Computed values

RPBE + harmonic transition-state theory on rescaled r2SCAN geometries and vibrations gives B_i diffusion in ruthenium (Ru) in P6_3/mmc, #194 (in the slowest direction, within the (001) plane) (remark: the same calculation in r2SCAN missed its lab check on diffusivities) a log₁₀[D(100 °C)/(m² s⁻¹)] of -31.0, a log₁₀[D(400 °C)/(m² s⁻¹)] of -19.6, a log₁₀[D(800 °C)/(m² s⁻¹)] of -14.3, an activation energy for diffusion from the Arrhenius slope at 400 °C of 1.90 eV and a log₁₀ of the diffusivity prefactor in m²/s at 400 °C of -5.4.
RPBE + harmonic transition-state theory on rescaled r2SCAN geometries and vibrations predicts that H_i diffusion in titanium (Ti) in P6_3/mmc, #194 (no tunneling, in the slowest direction, nearly isotropic) (remark: the same calculation in r2SCAN missed its lab check on activation energies) has a log₁₀[D(100 °C)/(m² s⁻¹)] of -12.9, a log₁₀[D(400 °C)/(m² s⁻¹)] of -9.9, a log₁₀[D(800 °C)/(m² s⁻¹)] of -8.5, an activation energy for diffusion from the Arrhenius slope at 400 °C of 0.49 eV and a log₁₀ of the diffusivity prefactor in m²/s at 400 °C of -6.2.
r2SCAN+rVV10 + harmonic transition-state theory on rescaled r2SCAN geometries and vibrations gives Cl_i diffusion in Mo3Al in Pm-3n, #223 (remark: not checked against measurements; most of the impurity would be trapped at vacancies, so a measured diffusivity would be lower) a log₁₀[D(100 °C)/(m² s⁻¹)] of -10.6, a log₁₀[D(400 °C)/(m² s⁻¹)] of -8.7, a log₁₀[D(800 °C)/(m² s⁻¹)] of -7.9, an activation energy for diffusion from the Arrhenius slope at 400 °C of 0.31 eV and a log₁₀ of the diffusivity prefactor in m²/s at 400 °C of -6.4.
r2SCAN + harmonic transition-state theory gives O_i diffusion in hafnium nitride (HfN) in Fm-3m, #225 (remark: not checked against measurements; most of the impurity would be trapped at vacancies, so a measured diffusivity would be lower) a log₁₀[D(100 °C)/(m² s⁻¹)] of -38.4, a log₁₀[D(400 °C)/(m² s⁻¹)] of -23.8, a log₁₀[D(800 °C)/(m² s⁻¹)] of -17.1, an activation energy for diffusion from the Arrhenius slope at 400 °C of 2.43 eV and a log₁₀ of the diffusivity prefactor in m²/s at 400 °C of -5.7.
PBEsol + harmonic transition-state theory on rescaled r2SCAN geometries and vibrations gives an extra O atom in amorphous W2C (mean over cells, no tunneling) (remark: not checked against measurements; an unconverged hop may be higher; for H in metallic glasses such barriers are mostly above the measured ones; a learned potential made the glass; may be off by several orders of magnitude) a diffusion coefficient at 25 °C as log₁₀(D/(m²/s)) of -47.3, a diffusion coefficient at 100 °C as log₁₀(D/(m²/s)) of -39.1 and a diffusion coefficient at 400 °C as log₁₀(D/(m²/s)) of -24.6.
RPBE + harmonic transition-state theory on rescaled r2SCAN geometries and vibrations gives a single O atom inserted into amorphous Ta75Si25 (mean over cells, no tunneling) (remark: not checked against measurements; the glass itself settled at a site, which makes this unsure; for H in metallic glasses such barriers are mostly above the measured ones; a learned potential made the glass; may be off by several orders of magnitude) a diffusion coefficient at 25 °C as log₁₀(D/(m²/s)) of -37.1, a diffusion coefficient at 100 °C as log₁₀(D/(m²/s)) of -31.0 and a diffusion coefficient at 400 °C as log₁₀(D/(m²/s)) of -20.1.
r2SCAN+rVV10 + harmonic transition-state theory on rescaled r2SCAN geometries and vibrations predicts that B_i diffusion in titanium aluminide (TiAl) in P4/mmm, #123 (in the fastest direction, along [001]) (remark: not checked against measurements; run without spin, though r2SCAN would give the crystal moments) has a log₁₀[D(100 °C)/(m² s⁻¹)] of -35.4, a log₁₀[D(400 °C)/(m² s⁻¹)] of -21.9, a log₁₀[D(800 °C)/(m² s⁻¹)] of -15.7, an activation energy for diffusion from the Arrhenius slope at 400 °C of 2.24 eV and a log₁₀ of the diffusivity prefactor in m²/s at 400 °C of -5.1.
r2SCAN+rVV10 + harmonic transition-state theory on rescaled r2SCAN geometries and vibrations predicts that F_i diffusion in cobalt monosilicide (CoSi) in P2_13, #198 (remark: not checked against measurements; most of the impurity would be trapped at vacancies, so a measured diffusivity would be lower) has a log₁₀[D(100 °C)/(m² s⁻¹)] of -14.8, a log₁₀[D(400 °C)/(m² s⁻¹)] of -11.0, a log₁₀[D(800 °C)/(m² s⁻¹)] of -9.2, an activation energy for diffusion from the Arrhenius slope at 400 °C of 0.64 eV and a log₁₀ of the diffusivity prefactor in m²/s at 400 °C of -6.2.
r2SCAN+rVV10 + harmonic transition-state theory on rescaled r2SCAN geometries and vibrations predicts that C_i diffusion in Ni2Al3 in P-3m1, #164 (in the fastest direction, within the (001) plane) (remark: not checked against measurements) has a log₁₀[D(100 °C)/(m² s⁻¹)] of -13.2, a log₁₀[D(400 °C)/(m² s⁻¹)] of -10.2, a log₁₀[D(800 °C)/(m² s⁻¹)] of -8.7, an activation energy for diffusion from the Arrhenius slope at 400 °C of 0.51 eV and a log₁₀ of the diffusivity prefactor in m²/s at 400 °C of -6.4.
RPBE + harmonic transition-state theory on rescaled r2SCAN geometries and vibrations predicts that a single H atom inserted into amorphous W2N (mean over cells, no tunneling) (remark: not checked against measurements; the glass itself settled at a site, which makes this unsure; for H in metallic glasses such barriers are mostly above the measured ones; a learned potential made the glass; may be off by several orders of magnitude) has a diffusion coefficient at 25 °C as log₁₀(D/(m²/s)) of -23.7, a diffusion coefficient at 100 °C as log₁₀(D/(m²/s)) of -20.2 and a diffusion coefficient at 400 °C as log₁₀(D/(m²/s)) of -14.0.
RPBE + harmonic transition-state theory on rescaled r2SCAN geometries and vibrations gives C_i diffusion in copper (Cu) in Fm-3m, #225 (remark: the same calculation in r2SCAN missed its lab check on diffusivities) a log₁₀[D(100 °C)/(m² s⁻¹)] of -19.7, a log₁₀[D(400 °C)/(m² s⁻¹)] of -13.4, a log₁₀[D(800 °C)/(m² s⁻¹)] of -10.5, an activation energy for diffusion from the Arrhenius slope at 400 °C of 1.05 eV and a log₁₀ of the diffusivity prefactor in m²/s at 400 °C of -5.6.
RPBE + harmonic transition-state theory predicts that O_i diffusion in cobalt (Co) in Fm-3m, #225 (ferromagnetic) (remark: this method missed its lab check on diffusivities) has a log₁₀[D(100 °C)/(m² s⁻¹)] of -18.6, a log₁₀[D(400 °C)/(m² s⁻¹)] of -13.2, a log₁₀[D(800 °C)/(m² s⁻¹)] of -10.7, an activation energy for diffusion from the Arrhenius slope at 400 °C of 0.91 eV and a log₁₀ of the diffusivity prefactor in m²/s at 400 °C of -6.4.
RPBE + harmonic transition-state theory gives C_i diffusion in iron (Fe) in Im-3m, #229 (ferromagnetic) (remark: this method missed its lab check on diffusivities) a log₁₀[D(100 °C)/(m² s⁻¹)] of -18.8, a log₁₀[D(400 °C)/(m² s⁻¹)] of -13.4, a log₁₀[D(800 °C)/(m² s⁻¹)] of -10.9, an activation energy for diffusion from the Arrhenius slope at 400 °C of 0.89 eV and a log₁₀ of the diffusivity prefactor in m²/s at 400 °C of -6.8.
PBEsol + harmonic transition-state theory on rescaled r2SCAN geometries and vibrations gives H_i diffusion in zirconium diboride (ZrB2) in P6/mmm, #191 (no tunneling, in the fastest direction, within the (001) plane) (remark: not checked against measurements) a log₁₀[D(100 °C)/(m² s⁻¹)] of -13.2, a log₁₀[D(400 °C)/(m² s⁻¹)] of -10.2, a log₁₀[D(800 °C)/(m² s⁻¹)] of -8.8, an activation energy for diffusion from the Arrhenius slope at 400 °C of 0.50 eV and a log₁₀ of the diffusivity prefactor in m²/s at 400 °C of -6.5.
PBEsol + harmonic transition-state theory on rescaled r2SCAN geometries and vibrations predicts that He_i diffusion in titanium nitride (TiN) in Fm-3m, #225 (remark: not checked against measurements; most of the impurity would be trapped at vacancies, so a measured diffusivity would be lower) has a log₁₀[D(100 °C)/(m² s⁻¹)] of -17.1, a log₁₀[D(400 °C)/(m² s⁻¹)] of -12.2, a log₁₀[D(800 °C)/(m² s⁻¹)] of -10.0, an activation energy for diffusion from the Arrhenius slope at 400 °C of 0.81 eV and a log₁₀ of the diffusivity prefactor in m²/s at 400 °C of -6.1.
r2SCAN + harmonic transition-state theory gives O migration by the interstitial mechanism in Mo3Si in Pm-3n (remark: not checked against measurements) a log₁₀[D(100 °C)/(m² s⁻¹)] of -18.1, a log₁₀[D(400 °C)/(m² s⁻¹)] of -13.0, a log₁₀[D(800 °C)/(m² s⁻¹)] of -10.6, an activation energy for diffusion from the Arrhenius slope at 400 °C of 0.85 eV and a log₁₀ of the diffusivity prefactor in m²/s at 400 °C of -6.6.
r2SCAN+rVV10 + harmonic transition-state theory on rescaled r2SCAN geometries and vibrations gives Cl_i diffusion in rhodium (Rh) in Fm-3m, #225 (remark: not checked against measurements; the small cell strains the interstitial, raising its energy; the small cell strains the saddle, raising its energy; most of the impurity would be trapped at vacancies, so a measured diffusivity would be lower) a log₁₀[D(100 °C)/(m² s⁻¹)] of -24.6, a log₁₀[D(400 °C)/(m² s⁻¹)] of -16.4, a log₁₀[D(800 °C)/(m² s⁻¹)] of -12.6, an activation energy for diffusion from the Arrhenius slope at 400 °C of 1.36 eV and a log₁₀ of the diffusivity prefactor in m²/s at 400 °C of -6.2.
r2SCAN+rVV10 + harmonic transition-state theory on rescaled r2SCAN geometries and vibrations predicts that B migration by the interstitial mechanism in WSi2 in I4/mmm (in the fastest direction, along [001]) (remark: not checked against measurements; most of the impurity would be trapped at vacancies, so a measured diffusivity would be lower) has a log₁₀[D(100 °C)/(m² s⁻¹)] of -34.0, a log₁₀[D(400 °C)/(m² s⁻¹)] of -21.5, a log₁₀[D(800 °C)/(m² s⁻¹)] of -15.7, an activation energy for diffusion from the Arrhenius slope at 400 °C of 2.08 eV and a log₁₀ of the diffusivity prefactor in m²/s at 400 °C of -6.0.
PBEsol + harmonic transition-state theory on rescaled r2SCAN geometries and vibrations predicts that H_i diffusion in tantalum (Ta) in Im-3m, #229 (no tunneling) (remark: the same calculation in r2SCAN missed its lab check on activation energies) has a log₁₀[D(100 °C)/(m² s⁻¹)] of -9.0, a log₁₀[D(400 °C)/(m² s⁻¹)] of -8.0, a log₁₀[D(800 °C)/(m² s⁻¹)] of -7.5, an activation energy for diffusion from the Arrhenius slope at 400 °C of 0.18 eV and a log₁₀ of the diffusivity prefactor in m²/s at 400 °C of -6.7.
PBEsol + harmonic transition-state theory on rescaled r2SCAN geometries and vibrations gives O migration by the interstitial mechanism in Ru2Al3 in I4/mmm (in the slowest direction, along [001]) (remark: not checked against measurements) a log₁₀[D(100 °C)/(m² s⁻¹)] of -36.4, a log₁₀[D(400 °C)/(m² s⁻¹)] of -22.8, a log₁₀[D(800 °C)/(m² s⁻¹)] of -16.5, an activation energy for diffusion from the Arrhenius slope at 400 °C of 2.25 eV and a log₁₀ of the diffusivity prefactor in m²/s at 400 °C of -5.9.
r2SCAN+rVV10 + harmonic transition-state theory on rescaled r2SCAN geometries and vibrations gives B_i diffusion in copper dialuminide (CuAl2) in I4/mcm, #140 (in the slowest direction, within the (001) plane) (remark: not checked against measurements) a log₁₀[D(100 °C)/(m² s⁻¹)] of -30.3, a log₁₀[D(400 °C)/(m² s⁻¹)] of -19.6, a log₁₀[D(800 °C)/(m² s⁻¹)] of -14.7, an activation energy for diffusion from the Arrhenius slope at 400 °C of 1.77 eV and a log₁₀ of the diffusivity prefactor in m²/s at 400 °C of -6.4.
RPBE + harmonic transition-state theory on rescaled r2SCAN geometries and vibrations predicts that F_i diffusion in molybdenum (Mo) in Im-3m, #229 (remark: not checked against measurements; most of the impurity would be trapped at vacancies, so a measured diffusivity would be lower) has a log₁₀[D(100 °C)/(m² s⁻¹)] of -9.5, a log₁₀[D(400 °C)/(m² s⁻¹)] of -8.4, a log₁₀[D(800 °C)/(m² s⁻¹)] of -7.9, an activation energy for diffusion from the Arrhenius slope at 400 °C of 0.18 eV and a log₁₀ of the diffusivity prefactor in m²/s at 400 °C of -7.0.
PBEsol + harmonic transition-state theory on rescaled r2SCAN geometries and vibrations predicts that He migration by the interstitial mechanism in NiSi in Pnma (on the way He takes a site of Si and pushes that atom out, in the fastest direction, along [010]) (remark: not checked against measurements; most of the impurity would be trapped at vacancies, so a measured diffusivity would be lower) has a log₁₀[D(100 °C)/(m² s⁻¹)] of -19.8, a log₁₀[D(400 °C)/(m² s⁻¹)] of -13.6, a log₁₀[D(800 °C)/(m² s⁻¹)] of -10.6, an activation energy for diffusion from the Arrhenius slope at 400 °C of 1.04 eV and a log₁₀ of the diffusivity prefactor in m²/s at 400 °C of -5.8.
r2SCAN + harmonic transition-state theory gives an extra N atom in amorphous MoN (mean over cells, no tunneling) (remark: not checked against measurements; the glass itself settled at a saddle, which makes this unsure; a most stable site has a host atom moved to another place, and a lower one may have been missed; one hop may have a higher saddle; the chain of hops may not join up in DFT; leaves out a cell with no converged saddle; exchange with the host's own atoms wasn't searched, and may be easier; for H in metallic glasses such barriers are mostly above the measured ones; a learned potential made the glass; may be off by several orders of magnitude) a diffusion coefficient at 25 °C as log₁₀(D/(m²/s)) of -48.8, a diffusion coefficient at 100 °C as log₁₀(D/(m²/s)) of -40.3 and a diffusion coefficient at 400 °C as log₁₀(D/(m²/s)) of -25.3.